Simulation summary

otherwise H-terminated Si(110), band of the bend of SiH bonded to Ge and two Si (2 modes per cell) at the reacting site after the step Br* + H* → HBr(g) (at two bonded surface atoms (Ge-Br and Ge-H)), lateral cell size 1.3 nm² / GGA-PBEsol (remark: not checked against measurements; the product may have lower forms; rough, from few k-points) / IR band intensity per simulation cell (sum over both field directions parallel to the surface) 450 km/mol
baddeleyite-type hafnia, Ta_{Hf}-S_{O} pair, charge -1, spin 1, on the O site with 3 Hf at a mean 2.08 Å, about C1 symmetry, nucleus: O with 3 Hf at 2.13 to 2.18 Å and 1 Ta at 2.19 Å, 2.19 Å from the atom with the most spin / r²SCAN on HSE06 geometries (remark: in a test radical the isotropic part was over 25% off the all-electron value) / isotropic hyperfine parameter a for ¹⁷O -3.53 MHz / electron–nuclear dipolar coupling constant T for ¹⁷O (A∥ = A_iso + 2T) 2.13 MHz
aqueous H2O2 with HF oxidizing the Si-Si bond of the Si native-oxide model cluster SiH(OSiH3)2-SiH3, 1 mol dm⁻³ preassociated etchant, 3 further water molecules treated explicitly, oxidation in one elementary step / r²SCAN-D4/SMD//B3LYP-D4 (remark: this method missed its lab check) / activation free energy at 25 °C (largest rise from the reactants or any earlier minimum) 57.0 kJ/mol / base-10 logarithm of the per-bond Eyring rate in s⁻¹ at 25 °C and a pre-associated etchant concentration of 1 mol L⁻¹ 2.8
an extra O atom in amorphous Cu50Ta50, in one cell, at the most stable site, with nearby atoms Ta 2.08, Ta 2.16, Ta 2.20, Ta 2.20, Ta 2.21 Å away, without zero-point energy / r²SCAN (remark: not checked against measurements; the glass itself settled at a site, which makes this unsure; a most stable site has a host atom moved to another place, and a lower one may have been missed; a learned potential made the glass) / solution energy per atom at the most stable site relative to triplet O2 gas -4.30 eV
the gas-phase dissociative ionization e⁻ + SeH(NHtBu) → Se(NHtBu)⁺ + H + 2 e⁻ / B2GP-PLYP-D3(BJ)//ωB97X-D3(BJ) (remark: not checked against measurements) / thermochemical onset at 0 K 10.28 eV
gold (Au) (Fm-3m, cubic), Ca diffusion by exchange with a vacancy, substituting for Au, as a complex with a vacant Au site / RPBE on r²SCAN geometries (remark: not checked against measurements) / barrier to long-range 3D migration 0.39 eV / E_saddle,max (solute hops) − E_min (solute–vacancy pair) 0.27 eV / E_b(solute–vacancy), with E_b > 0 for attraction 0.08 eV
bare Ir(111) substrate, ordered monolayer of the sulfonic acid C18H38O3S (R-SO3H → RSO3* + ½ H2, R = octadecyl), coverage 5.24 molecules nm⁻², 1 per surface cell / BEEF-vdW on rev-vdW-DF2 geometries (remark: not checked against measurements) / WF of the uncoated surface 5.72 eV
amorphous phase of In-Ga-Zn-O with 2:3:1 cation stoichiometry, O atom (bonded to 2 In, 1 Ga and 1 Zn at 1.89 to 2.43 Å), sample 8, generated by quenching, no defect introduced / HSE06 on r²SCAN geometries (remark: such values missed their lab check; a learned potential made the glass) / C_Q(¹⁷O) -1.73 MHz
theta-tantalum nitride, He_{i} defect, in the lowest-energy configuration along its migration path / RPBE (remark: not checked against measurements) / P_min, lowest principal value of the elastic dipole tensor P_ij (P > 0 for expansion) 6.0 eV / middle principal value of the elastic dipole tensor P_ij (positive = expands the crystal) 11.6 eV / largest principal value of the elastic dipole tensor (positive for lattice expansion) 11.6 eV
Al-doped rutile TiO2 with 2 Al replacing Ti and 1 O vacancy per 8 formula units, lowest arrangement found, (110) film strained 50% of the way to the lattice of SnO2, space group Cm / LDA (remark: not checked against measurements; the film keeps a shear from its dopants' order) / in-plane lattice-mismatch strain via basal parameter a (negative if compressive) 2.45 % / in-plane strain ε_∥ applied via c (> 0 for tension) 4.52 %
gaseous VOCl2, name: dichlorooxovanadium / binary-encounter-Bethe (BEB) theory on G0W0 levels//ωB97X-D3(BJ) (remark: not checked against measurements) / Maxwellian electron-impact ionization rate coefficient at T_e = 2 eV 1.6e-16 m³/s / Maxwellian electron-impact ionization rate coefficient at T_e = 3 eV 1.7e-15 m³/s / Maxwellian electron-impact ionization rate coefficient at T_e = 5 eV 1.3e-14 m³/s / Maxwellian electron-impact ionization rate coefficient at T_e = 10 eV 7.4e-14 m³/s
amorphous SiO2 with 1.4 free OH groups per nm², one impact of a neutral 25 eV Kr atom, incident along the normal, aimed at a point 0.1 Å from the highest Si atom, on a line that passes 1.28 Å from O at the top and 1.96 Å from H 0.1 Å above the top, slab at 0 K, depths below the host's highest atom, negative above it / r²SCAN molecular dynamics (remark: one trajectory, not a mean; a learned potential made the glass) / nearest-neighbor distance of the projectile at t = 121.3 fs 2.90 Å / nearest-neighbor distance of the projectile at t = 161.8 fs 2.74 Å / nearest-neighbor distance of the projectile at t = 203.2 fs 2.23 Å / nearest-neighbor distance of the projectile at t = 284 fs 3.14 Å / nearest-neighbor distance of the projectile at t = 324.5 fs 2.80 Å
RuAl (Pm-3m), cleavage on the (311) plane, cut between atomic planes 0.45 Å apart, with Ru outermost on one side and Al on the other / r²SCAN+rVV10 on r²SCAN geometries (remark: not checked against measurements; r2SCAN probably overstates the clean faces' magnetism) / ideal work of separation to form two surfaces relaxed with (1×1) periodicity 6.21 J m-2 / unrelaxed work of separation (both surfaces combined) 6.56 J m-2 / σ_max of the rigid traction–separation curve (estimated at the r²SCAN peak position) 37.6 GPa
reaction of GeH2F2 with HF to form GeHF3 and H2 in the gas phase / transition-state theory with Eckart tunneling on PW6B95-D3(BJ)//ωB97X-D3(BJ) (remark: the same calculation in ωB97M-V missed its lab check on rates) / log10 rate constant (cm3 molecule-1 s-1, 100 °C, high-P limit) -31.4 / log10 rate constant (cm3 molecule-1 s-1, 200 °C, high-P limit) -27.5 / log10 rate constant (cm3 molecule-1 s-1, 300 °C, high-P limit) -24.8 / log10 rate constant (cm3 molecule-1 s-1, 400 °C, high-P limit) -22.9
amorphous phase of In-Ga-Zn-O with 1:4:1 cation stoichiometry, O atom (bonded to 3 Ga; 1.62 Å from the defect) at interstitial H (charge -1; as a hydroxyl; nearest metals Zn at 2.4 Å, Ga at 2.4 Å, Ga at 2.4 Å, Ga at 2.5 Å and Ga at 2.7 Å) / LAK on r²SCAN geometries (remark: such values missed their lab check; a learned potential made the glass; metals trap two of the electrons, and in HSE06 such forms are almost never as stable as charge +1; includes a lasting rearrangement of the glass) / C_Q(¹⁷O) 4.92 MHz
bare Ge(100), with buckled dimers (p(2×2)), band of the Hf-Cl stretch of Cl bonded to Ge and Hf (one mode per cell) at the reacting site after the step HfCl4 → HfCl3* + Cl*, 1.3 nm² cell / rev-vdW-DF2 (remark: not checked against measurements; the product may have lower forms) / per-cell infrared absorption intensity for light polarized normal to the surface 0.5 km/mol